Relaxed structures from a DFT study of P on N's site at the threading edge (a-type) dislocation in GaN (P63mc)

They can include metastable forms and reference structures, such as a clean host or a free molecule. Learned potentials proposed many of the starting structures, and made any amorphous part.

The defect in the dipole's cell (Ga340N339P), relaxed in r2SCAN:
680
Lattice="27.1075 0 -0.0001 1.6682 27.6389 -0.0003 0 0 10.3674" pbc="T T T"
Ga 16.294 0.148 0.003
Ga 19.632 0.183 0.005
Ga 12.921 0.29 0.004
Ga 23.049 0.371 0.005
Ga 9.517 0.509 0.002
Ga 26.448 0.549 0.003
Ga 2.733 0.714 0.002
Ga 6.107 0.755 0.004
Ga 14.678 2.917 0
Ga 17.969 2.879 0.001
Ga 21.273 2.942 -0.001
Ga 24.63 3.098 -0.001
Ga 0.91 3.281 -0.001
Ga 4.362 3.506 0.005
Ga 16.378 5.623 -0.001
Ga 14.873 8.427 0.001
Ga 17.987 8.368 0
Ga 11.791 8.571 0.003
Ga 8.736 8.718 0
Ga 16.452 11.162 -0.001
Ga 13.418 11.31 0
Ga 10.578 17.253 0.001
Ga 7.532 17.39 0
Ga 15.214 19.764 0.004
Ga 12.218 19.981 0.005
Ga 9.143 20.122 0.003
Ga 26.912 20.076 0.001
Ga 2.899 20.17 0.002
Ga 6.026 20.187 0.002
Ga 17.59 22.32 0.01
Ga 10.933 22.803 0.001
Ga 25.137 22.779 0.006
Ga 4.46 22.933 0.001
Ga 7.689 22.912 0.001
Ga 28.337 22.865 0.002
Ga 19.63 25.01 0.017
Ga 16.183 25.147 0.009
Ga 23.151 25.308 0.017
Ga 12.768 25.381 0.005
Ga 26.542 25.481 0.004
Ga 2.777 25.607 0.002
Ga 9.399 25.588 0.003
Ga 6.094 25.667 0.002
Ga 22.396 16.805 0.077
Ga 20.423 19.924 0.127
Ga 23.944 20.037 0.079
Ga 22.053 22.663 0.099
N 9.95 5.878 1.946
N 5.521 6.606 1.946
N 14.876 8.434 1.948
N 17.989 8.373 1.946
N 21.113 8.415 1.945
N 11.795 8.583 1.95
N 24.214 8.553 1.944
N 8.758 8.755 1.945
N 27.249 8.777 1.937
N 3.029 9.105 1.894
N 5.981 9.322 1.867
N 16.459 11.173 1.937
N 19.522 11.152 1.936
N 13.431 11.328 1.942
N 22.574 11.273 1.937
N 10.434 11.53 1.941
N 25.571 11.512 1.937
N 1.426 11.774 1.924
N 7.536 11.874 1.918
N 4.428 11.966 1.908
N 17.983 13.896 1.922
N 21.018 13.963 1.924
N 14.982 14.059 1.932
N 12.008 14.298 1.94
N 23.987 14.256 1.934
N 26.977 14.485 1.934
N 9.051 14.554 1.934
N 2.895 14.658 1.929
N 5.988 14.671 1.93
N 19.481 16.587 1.876
N 16.513 16.753 1.917
N 13.573 17.054 1.938
N 25.412 17.21 1.931
N 10.59 17.276 1.941
N 1.35 17.372 1.939
N 4.444 17.436 1.939
N 7.537 17.404 1.94
N 18.018 19.405 1.861
N 15.207 19.79 1.936
N 12.212 19.997 1.944
N 9.139 20.131 1.947
N 26.861 20.073 1.943
N 2.881 20.171 1.947
N 6.019 20.191 1.947
N 21.854 22.521 1.912
N 16.296 0.122 1.972
N 19.63 0.151 1.971
N 12.924 0.259 1.97
N 23.044 0.332 1.965
N 9.517 0.473 1.968
N 26.444 0.51 1.964
N 2.731 0.684 1.97
N 6.111 0.734 1.978
N 14.679 2.898 1.965
N 17.967 2.861 1.963
N 21.271 2.917 1.963
N 11.342 3.041 1.967
N 24.632 3.068 1.961
N 0.915 3.251 1.965
N 7.919 3.288 1.963
N 4.366 3.476 1.982
N 16.377 5.618 1.956
N 19.596 5.616 1.955
N 13.168 5.707 1.957
N 22.839 5.699 1.955
N 26.115 5.863 1.956
N 2.307 6.095 1.962
N 22.392 16.986 1.998
N 20.605 19.801 2.04
N 23.794 19.947 1.997
N 17.585 22.307 1.976
N 14.21 22.594 1.959
N 25.086 22.714 1.952
N 10.928 22.794 1.958
N 28.322 22.844 1.954
N 4.453 22.921 1.956
N 7.685 22.904 1.957
N 19.633 24.976 1.988
N 16.186 25.113 1.978
N 23.128 25.249 1.972
N 12.767 25.354 1.967
N 26.531 25.433 1.961
N 2.771 25.579 1.962
N 6.092 25.648 1.965
N 9.401 25.568 1.967
Ga 19.452 18.339 2.536
Ga 22.26 18.917 2.538
Ga 16.317 1.979 2.595
Ga 19.625 2.005 2.594
Ga 12.984 2.101 2.597
Ga 22.986 2.163 2.594
Ga 9.611 2.288 2.608
Ga 26.369 2.339 2.596
Ga 2.68 2.533 2.599
Ga 6.109 2.606 2.609
Ga 14.752 4.743 2.595
Ga 17.985 4.706 2.594
Ga 21.236 4.76 2.592
Ga 11.53 4.874 2.602
Ga 24.521 4.901 2.591
Ga 0.729 5.083 2.588
Ga 4.141 5.344 2.594
Ga 13.29 7.548 2.598
Ga 16.416 7.458 2.595
Ga 19.563 7.456 2.593
Ga 22.708 7.537 2.593
Ga 10.206 7.707 2.607
Ga 25.817 7.69 2.592
Ga 1.736 7.895 2.589
Ga 7.123 7.975 2.623
Ga 4.568 8.255 2.554
Ga 17.986 10.204 2.592
Ga 21.081 10.247 2.591
Ga 14.904 10.268 2.594
Ga 11.868 10.425 2.595
Ga 24.143 10.39 2.591
Ga 8.857 10.631 2.588
Ga 27.145 10.617 2.586
Ga 2.989 10.903 2.578
Ga 5.957 11.055 2.568
Ga 16.445 12.993 2.588
Ga 19.518 12.971 2.587
Ga 22.578 13.1 2.588
Ga 13.429 13.163 2.59
Ga 10.447 13.383 2.588
Ga 25.554 13.355 2.587
Ga 1.431 13.593 2.585
Ga 7.493 13.673 2.589
Ga 4.442 13.754 2.585
Ga 17.962 15.695 2.577
Ga 21.024 15.766 2.594
Ga 14.963 15.882 2.585
Ga 12.012 16.143 2.588
Ga 23.985 16.1 2.595
Ga 26.979 16.315 2.586
Ga 9.031 16.374 2.592
Ga 2.911 16.47 2.589
Ga 5.983 16.486 2.59
Ga 16.522 18.559 2.576
Ga 13.64 18.897 2.593
Ga 25.37 19.034 2.597
Ga 10.638 19.107 2.593
Ga 1.34 19.197 2.592
Ga 7.563 19.23 2.592
Ga 4.453 19.261 2.592
Ga 18.907 20.963 2.625
Ga 15.759 21.56 2.587
Ga 12.503 21.811 2.587
Ga 23.473 21.765 2.577
Ga 26.733 21.898 2.586
Ga 2.85 22.001 2.59
Ga 6.061 22.021 2.591
Ga 9.273 21.958 2.59
Ga 17.858 24.148 2.601
Ga 21.443 24.241 2.58
Ga 14.407 24.413 2.594
Ga 24.883 24.527 2.588
Ga 11.033 24.625 2.593
Ga 7.726 24.74 2.592
Ga 28.239 24.672 2.59
Ga 4.444 24.757 2.592
Ga 19.635 26.862 2.596
Ga 16.249 26.965 2.596
Ga 23.047 27.07 2.593
Ga 12.844 27.184 2.598
Ga 26.454 27.256 2.595
Ga 2.736 27.415 2.594
Ga 9.43 27.414 2.597
Ga 6.095 27.498 2.594
Ga 8.454 4.954 2.716
N 19.465 18.305 4.445
N 17.986 4.715 4.549
N 21.234 4.773 4.548
N 24.513 4.917 4.546
N 0.712 5.094 4.548
N 8.293 5.088 4.535
N 13.29 7.538 4.542
N 16.415 7.455 4.541
N 19.562 7.455 4.539
N 22.702 7.534 4.536
N 10.213 7.69 4.539
N 25.801 7.679 4.531
N 1.704 7.87 4.521
N 7.136 7.873 4.538
N 4.531 8.232 4.465
N 17.984 10.196 4.532
N 21.086 10.237 4.531
N 14.895 10.253 4.534
N 11.86 10.404 4.535
N 24.151 10.373 4.53
N 8.848 10.593 4.534
N 27.149 10.595 4.526
N 2.987 10.889 4.503
N 5.949 11.051 4.479
N 16.433 12.976 4.523
N 19.523 12.959 4.523
N 13.414 13.141 4.529
N 22.596 13.081 4.524
N 25.569 13.334 4.53
N 10.43 13.356 4.532
N 1.443 13.577 4.521
N 4.444 13.741 4.512
N 7.478 13.654 4.518
N 17.956 15.674 4.503
N 21.046 15.743 4.509
N 14.952 15.864 4.519
N 12 16.12 4.532
N 23.999 16.078 4.527
N 26.991 16.3 4.53
N 9.019 16.357 4.53
N 2.917 16.46 4.527
N 5.98 16.475 4.528
N 16.528 18.541 4.495
N 13.651 18.876 4.533
N 22.291 18.866 4.499
N 25.368 19.021 4.531
N 10.641 19.093 4.538
N 1.339 19.191 4.538
N 7.564 19.223 4.538
N 4.453 19.257 4.537
N 18.973 21.038 4.548
N 23.492 21.756 4.525
N 26.727 21.9 4.544
N 2.847 22.007 4.546
N 6.062 22.026 4.547
N 9.278 21.962 4.549
N 16.317 1.998 4.559
N 19.628 2.026 4.557
N 12.98 2.128 4.559
N 22.984 2.191 4.553
N 9.594 2.334 4.566
N 26.364 2.368 4.555
N 2.68 2.563 4.567
N 6.114 2.637 4.579
N 14.752 4.753 4.55
N 11.516 4.892 4.551
N 4.112 5.348 4.562
N 15.789 21.571 4.558
N 12.514 21.815 4.552
N 17.862 24.177 4.577
N 21.435 24.305 4.551
N 14.413 24.439 4.562
N 11.034 24.647 4.558
N 24.878 24.551 4.554
N 28.235 24.692 4.553
N 4.444 24.774 4.554
N 7.726 24.756 4.555
N 19.636 26.884 4.569
N 16.247 26.994 4.565
N 23.045 27.106 4.556
N 12.841 27.217 4.561
N 26.452 27.288 4.555
N 2.736 27.443 4.558
N 9.429 27.442 4.565
N 6.096 27.521 4.562
Ga 5.959 9.295 5.136
Ga 22.401 16.967 5.111
Ga 20.623 19.663 5.113
Ga 23.769 19.918 5.118
Ga 16.294 0.148 5.187
Ga 19.632 0.182 5.189
Ga 12.921 0.289 5.188
Ga 23.046 0.366 5.189
Ga 9.516 0.509 5.186
Ga 26.443 0.542 5.187
Ga 2.731 0.712 5.186
Ga 6.106 0.754 5.188
Ga 14.679 2.917 5.184
Ga 17.969 2.879 5.184
Ga 21.273 2.941 5.183
Ga 11.339 3.067 5.18
Ga 24.629 3.096 5.183
Ga 0.908 3.279 5.183
Ga 7.92 3.352 5.18
Ga 4.361 3.505 5.189
Ga 16.379 5.624 5.183
Ga 19.597 5.625 5.182
Ga 13.167 5.709 5.18
Ga 22.836 5.71 5.179
Ga 9.915 5.875 5.167
Ga 26.105 5.872 5.175
Ga 2.279 6.107 5.173
Ga 5.473 6.675 5.179
Ga 14.873 8.427 5.185
Ga 17.989 8.371 5.183
Ga 21.113 8.412 5.182
Ga 24.213 8.544 5.181
Ga 11.792 8.572 5.186
Ga 8.736 8.719 5.184
Ga 27.241 8.758 5.179
Ga 3.027 9.085 5.159
Ga 19.525 11.145 5.182
Ga 16.452 11.162 5.183
Ga 13.419 11.312 5.184
Ga 22.585 11.26 5.181
Ga 10.418 11.505 5.18
Ga 25.581 11.492 5.178
Ga 1.436 11.757 5.174
Ga 7.513 11.845 5.175
Ga 4.431 11.945 5.169
Ga 17.979 13.884 5.178
Ga 21.032 13.95 5.182
Ga 14.97 14.043 5.18
Ga 24.002 14.234 5.182
Ga 11.991 14.272 5.18
Ga 9.031 14.529 5.182
Ga 26.992 14.466 5.178
Ga 2.905 14.642 5.178
Ga 5.982 14.656 5.178
Ga 19.484 16.585 5.173
Ga 16.514 16.737 5.171
Ga 13.567 17.029 5.181
Ga 25.423 17.189 5.192
Ga 10.58 17.253 5.185
Ga 1.359 17.358 5.183
Ga 4.446 17.426 5.182
Ga 7.532 17.39 5.184
Ga 18.072 19.376 5.168
Ga 15.241 19.764 5.184
Ga 12.229 19.98 5.187
Ga 9.145 20.122 5.187
Ga 26.853 20.063 5.19
Ga 2.879 20.167 5.185
Ga 6.02 20.187 5.185
Ga 17.614 22.311 5.188
Ga 14.226 22.601 5.184
Ga 25.084 22.726 5.191
Ga 10.934 22.802 5.185
Ga 4.452 22.929 5.184
Ga 7.687 22.911 5.185
Ga 28.316 22.854 5.184
Ga 19.626 25.011 5.2
Ga 16.185 25.143 5.192
Ga 23.142 25.295 5.197
Ga 12.769 25.38 5.188
Ga 26.528 25.461 5.187
Ga 2.771 25.601 5.185
Ga 9.399 25.587 5.187
Ga 6.092 25.665 5.185
Ga 21.993 22.651 5.32
N 22.397 16.996 7.04
N 20.624 19.777 7.012
N 23.799 19.948 7.038
N 23.044 0.332 7.149
N 26.444 0.509 7.147
N 14.679 2.898 7.149
N 17.967 2.861 7.147
N 21.271 2.917 7.146
N 24.632 3.069 7.145
N 0.914 3.251 7.149
N 7.919 3.288 7.146
N 16.378 5.619 7.14
N 19.596 5.617 7.139
N 13.169 5.707 7.141
N 22.839 5.699 7.139
N 9.95 5.878 7.129
N 26.115 5.864 7.14
N 2.307 6.095 7.145
N 5.521 6.607 7.129
N 14.876 8.435 7.132
N 17.99 8.375 7.13
N 21.113 8.416 7.129
N 11.796 8.583 7.133
N 24.214 8.555 7.127
N 8.758 8.755 7.129
N 27.249 8.778 7.12
N 3.029 9.106 7.078
N 5.981 9.322 7.051
N 16.46 11.176 7.121
N 19.523 11.157 7.119
N 13.431 11.328 7.125
N 22.574 11.276 7.12
N 10.434 11.531 7.125
N 25.57 11.515 7.12
N 1.426 11.776 7.108
N 7.536 11.874 7.102
N 4.428 11.966 7.092
N 17.985 13.902 7.106
N 21.02 13.974 7.11
N 14.983 14.059 7.115
N 12.008 14.298 7.123
N 23.984 14.264 7.124
N 26.976 14.489 7.117
N 9.051 14.554 7.118
N 2.894 14.658 7.112
N 5.988 14.671 7.114
N 19.485 16.605 7.085
N 16.515 16.751 7.095
N 13.575 17.055 7.123
N 25.409 17.217 7.132
N 10.59 17.276 7.124
N 1.348 17.371 7.123
N 4.443 17.436 7.123
N 7.537 17.404 7.124
N 18.034 19.404 7.075
N 15.212 19.79 7.115
N 12.215 19.997 7.126
N 9.14 20.131 7.13
N 26.856 20.074 7.129
N 2.879 20.171 7.129
N 6.018 20.191 7.13
N 21.848 22.517 7.14
N 14.215 22.592 7.144
N 25.083 22.71 7.133
N 10.929 22.793 7.142
N 28.322 22.844 7.135
N 4.453 22.921 7.139
N 7.685 22.904 7.141
N 26.53 25.431 7.143
N 2.771 25.579 7.145
N 6.092 25.648 7.149
N 16.296 0.123 7.156
N 19.631 0.152 7.155
N 12.925 0.258 7.154
N 9.517 0.473 7.152
N 2.731 0.684 7.153
N 6.111 0.734 7.161
N 11.342 3.041 7.15
N 4.366 3.476 7.166
N 17.597 22.308 7.158
N 19.635 24.977 7.172
N 16.188 25.112 7.161
N 23.129 25.251 7.153
N 12.768 25.353 7.151
N 9.401 25.568 7.15
Ga 22.265 18.917 7.487
Ga 4.568 8.255 7.737
Ga 19.492 18.37 7.744
Ga 18.952 20.974 7.747
Ga 23.486 21.732 7.748
Ga 16.317 1.98 7.778
Ga 19.625 2.006 7.778
Ga 12.984 2.101 7.78
Ga 22.986 2.164 7.778
Ga 9.611 2.288 7.792
Ga 26.369 2.339 7.779
Ga 2.68 2.533 7.782
Ga 6.109 2.606 7.792
Ga 14.752 4.744 7.779
Ga 17.985 4.706 7.777
Ga 21.236 4.761 7.776
Ga 11.53 4.874 7.785
Ga 24.521 4.902 7.775
Ga 0.729 5.083 7.772
Ga 4.141 5.344 7.777
Ga 13.29 7.548 7.782
Ga 16.416 7.459 7.778
Ga 19.563 7.456 7.776
Ga 22.708 7.538 7.776
Ga 10.206 7.707 7.791
Ga 25.817 7.691 7.776
Ga 1.736 7.895 7.772
Ga 7.123 7.975 7.806
Ga 17.988 10.206 7.774
Ga 21.081 10.249 7.774
Ga 14.905 10.269 7.778
Ga 11.869 10.425 7.778
Ga 24.143 10.392 7.774
Ga 8.857 10.631 7.772
Ga 27.143 10.619 7.769
Ga 2.988 10.903 7.762
Ga 5.957 11.056 7.752
Ga 16.447 12.996 7.772
Ga 19.52 12.977 7.768
Ga 22.577 13.104 7.772
Ga 13.43 13.163 7.773
Ga 10.447 13.383 7.771
Ga 25.552 13.359 7.768
Ga 1.43 13.595 7.769
Ga 7.493 13.673 7.772
Ga 4.441 13.754 7.769
Ga 17.965 15.702 7.766
Ga 21.052 15.792 7.751
Ga 14.966 15.882 7.768
Ga 12.013 16.144 7.772
Ga 23.956 16.121 7.759
Ga 26.976 16.318 7.775
Ga 9.031 16.375 7.775
Ga 2.909 16.47 7.773
Ga 5.983 16.487 7.774
Ga 16.524 18.555 7.75
Ga 13.644 18.899 7.775
Ga 10.639 19.107 7.776
Ga 25.342 19.056 7.766
Ga 1.337 19.197 7.771
Ga 7.563 19.231 7.775
Ga 4.452 19.261 7.774
Ga 15.767 21.556 7.769
Ga 12.505 21.81 7.77
Ga 26.735 21.9 7.766
Ga 2.85 22 7.772
Ga 6.062 22.021 7.774
Ga 9.274 21.957 7.773
Ga 17.861 24.148 7.784
Ga 21.45 24.252 7.773
Ga 14.409 24.412 7.777
Ga 24.882 24.524 7.767
Ga 11.033 24.625 7.776
Ga 7.726 24.74 7.776
Ga 28.239 24.672 7.772
Ga 4.444 24.757 7.774
Ga 19.635 26.863 7.779
Ga 16.249 26.964 7.779
Ga 23.048 27.071 7.775
Ga 12.845 27.184 7.782
Ga 26.455 27.256 7.776
Ga 2.736 27.416 7.777
Ga 9.43 27.414 7.781
Ga 6.095 27.497 7.778
Ga 8.454 4.954 7.899
N 4.531 8.232 9.649
N 16.317 1.998 9.743
N 19.627 2.027 9.741
N 12.98 2.128 9.742
N 22.985 2.194 9.736
N 9.594 2.334 9.749
N 26.366 2.374 9.738
N 17.985 4.715 9.733
N 14.752 4.752 9.734
N 21.234 4.774 9.731
N 11.516 4.892 9.735
N 24.514 4.918 9.729
N 0.713 5.096 9.731
N 8.293 5.088 9.719
N 4.113 5.348 9.746
N 13.289 7.538 9.725
N 16.413 7.453 9.724
N 19.561 7.453 9.723
N 22.703 7.532 9.72
N 10.213 7.69 9.723
N 25.802 7.678 9.714
N 1.706 7.87 9.704
N 7.136 7.872 9.722
N 17.981 10.19 9.715
N 21.084 10.233 9.715
N 14.895 10.253 9.717
N 11.859 10.403 9.718
N 24.153 10.369 9.713
N 8.848 10.593 9.717
N 27.153 10.591 9.709
N 2.988 10.889 9.686
N 5.949 11.05 9.662
N 19.511 12.944 9.703
N 16.432 12.976 9.707
N 13.411 13.139 9.712
N 22.595 13.07 9.708
N 25.581 13.321 9.709
N 10.429 13.355 9.716
N 1.444 13.578 9.705
N 4.445 13.74 9.696
N 7.479 13.654 9.702
N 17.954 15.677 9.688
N 21.033 15.706 9.684
N 14.945 15.857 9.702
N 11.997 16.118 9.716
N 23.999 16.052 9.711
N 26.991 16.301 9.715
N 9.019 16.356 9.714
N 2.92 16.458 9.711
N 5.981 16.474 9.711
N 19.449 18.355 9.661
N 16.471 18.521 9.666
N 13.632 18.876 9.716
P 22.231 18.927 9.699
N 25.43 19.048 9.716
N 10.635 19.092 9.721
N 1.374 19.189 9.716
N 7.565 19.222 9.721
N 4.465 19.256 9.719
N 18.934 21.05 9.717
N 15.781 21.567 9.742
N 12.511 21.815 9.735
N 23.588 21.81 9.705
N 26.758 21.913 9.727
N 2.86 22.009 9.729
N 6.067 22.027 9.73
N 9.278 21.962 9.733
N 21.448 24.319 9.735
N 14.412 24.44 9.745
N 11.034 24.648 9.742
N 24.897 24.588 9.734
N 28.244 24.701 9.736
N 4.448 24.777 9.737
N 7.728 24.757 9.739
N 16.246 26.996 9.748
N 23.047 27.114 9.739
N 12.841 27.217 9.745
N 26.459 27.302 9.737
N 2.74 27.448 9.742
N 9.429 27.443 9.748
N 6.098 27.522 9.746
N 2.681 2.565 9.75
N 6.115 2.638 9.762
N 17.86 24.179 9.762
N 19.637 26.883 9.754
Ga 3.027 9.085 10.342
Ga 5.959 9.295 10.319
Ga 19.488 16.61 10.331
Ga 17.997 19.36 10.319
Ga 11.339 3.067 10.363
Ga 7.92 3.352 10.364
Ga 19.596 5.625 10.365
Ga 13.167 5.709 10.364
Ga 22.836 5.709 10.362
Ga 9.915 5.874 10.351
Ga 26.106 5.872 10.359
Ga 2.281 6.107 10.357
Ga 5.474 6.675 10.362
Ga 21.113 8.409 10.366
Ga 24.213 8.541 10.365
Ga 27.243 8.756 10.363
Ga 19.521 11.135 10.366
Ga 22.585 11.252 10.365
Ga 10.418 11.504 10.363
Ga 25.586 11.483 10.362
Ga 1.436 11.756 10.357
Ga 7.513 11.845 10.358
Ga 4.431 11.945 10.353
Ga 17.979 13.886 10.361
Ga 21.017 13.922 10.361
Ga 14.966 14.038 10.363
Ga 24.015 14.207 10.359
Ga 11.99 14.271 10.363
Ga 9.031 14.529 10.365
Ga 26.994 14.466 10.362
Ga 2.906 14.641 10.362
Ga 5.983 14.656 10.361
Ga 16.505 16.725 10.359
Ga 13.563 17.028 10.363
Ga 25.418 17.199 10.359
Ga 1.362 17.357 10.366
Ga 4.447 17.426 10.365
Ga 14.221 22.603 10.366
